DFT results

With rSCAN, we obtain for SnGeSi2O8 [Pm] a hole effective mass (harmonic mean over directions) of 1.443 m_e.

With PW91, we obtain for AlIn2N3 [Cmc21, #36] (-2.4% biaxial strain in the (100) plane) an electron effective mass m* of 0.13 m_e.